{"compound": "Au2 S4 Sc2 Sn1", "space_group": "Cm, #8", "method": "r2SCAN+rVV10", "E_form [eV/atom]": -1.30}
{"compound": "B1 Ge1 Mn1 O5", "space_group": "Pnnm, #58", "method": "r2SCAN+U", "E_form [eV/atom]": -2.14}
{"compound": "Ta2ReOs3Al2", "space_group": "Pn-3m", "system": "(110) surface", "method": "DFT (r2SCAN)", "surface formation energy [J m⁻²]": 3.04}
{"compound": "Fe3GaAl2", "space_group": "Pmmm", "method": "DFT (r2SCAN)", "net magnetization [μB per atom]": 0.00}
{"compound": "Pt3 Si1", "space_group": "I4/mcm, #140", "method": "DFT (r2SCAN)", "average energy of the filled Pt d states [eV]": -3.91}
{"compound": "C2 Pb7", "space_group": "C2/m, #12", "method": "DFT (r2SCAN)", "net magnetization [μB per atom]": 0.00}
{"compound": "Fe1 Li2 N2", "space_group": "Ibam, #72", "method": "DFT (PBEsol)", "average volume per atom [Å³/atom]": 9.5}
{"compound": "SrNiC", "space_group": "C2/m", "method": "DFT (r2SCAN)", "net magnetization [μB per atom]": 0.00}
{"compound": "C1 O4 Ta1", "space_group": "R-3m, #166", "method": "r2SCAN+rVV10", "density ρ [g/cm³]": 4.82, "energy relative to the most stable decomposition products [meV atom⁻¹]": 79, "atomization energy per atom [eV/atom]": 6.84}
{"compound": "Ni9 Sn1(110) slab", "space_group": "P4/m, #83", "method": "DFT (r2SCAN)", "work function φ [eV]": 4.50}
{"compound": "C1 In4", "space_group": "P-43m, #215", "method": "DFT (r2SCAN)", "density ρ [g/cm³]": 6.90, "atomization energy per atom [eV/atom]": 2.83, "DOS at E_F [per eV per atom]": 0.411}
{"compound": "ScTh2PN2S", "space_group": "R3m", "method": "DFT (r2SCAN)", "computed energy gap [eV]": 1.28}